First-principles data

PBEsol+DMFT run on Nb2BiS6 [C2/m], -1.5% biaxial strain in the (001) plane finished: largest lasting moment of a d shell in the paramagnet = 0.085 μB, largest instantaneous moment of a d shell = 1.658 μB, mass enhancement of the quasiparticles = 1.063
PBEsol+DMFT run on VW2S6 [Cm], on the lattice of TaW2S6 finished: largest lasting moment of a d shell in the paramagnet = 0.306 μB, largest instantaneous moment of a d shell = 1.809 μB, mass enhancement of the quasiparticles = 1.230
PBEsol+DMFT run on WNi4Al3 [I4/mmm] finished: largest lasting moment of a d shell in the paramagnet = 0.039 μB, largest instantaneous moment of a d shell = 0.989 μB, mass enhancement of the quasiparticles = 1.166
PBEsol+DMFT run on K2CuAuCl6 [I4/mmm] finished: largest lasting moment of a d shell in the paramagnet = 0.002 μB, largest instantaneous moment of a d shell = 0.265 μB
PBEsol+DMFT run on NbPtS2Se2 [Pm] finished: largest lasting moment of a d shell in the paramagnet = 0.142 μB, largest instantaneous moment of a d shell = 1.685 μB, mass enhancement of the quasiparticles = 1.057
PBEsol+DMFT run on Ba2MgRhO6 [Fm-3m] (remark: not the ground state) finished: largest lasting moment of a d shell in the paramagnet = 1.562 μB, largest instantaneous moment of a d shell = 2.079 μB
PBEsol+DMFT run on Cr7Ni [Im-3m] finished: largest lasting moment of a d shell in the paramagnet = 0.319 μB, largest instantaneous moment of a d shell = 2.006 μB, mass enhancement of the quasiparticles = 1.327
PBEsol+DMFT run on PdSn3P4 [Fmm2] finished: largest lasting moment of a d shell in the paramagnet = 0.000 μB, largest instantaneous moment of a d shell = 0.713 μB, mass enhancement of the quasiparticles = 1.012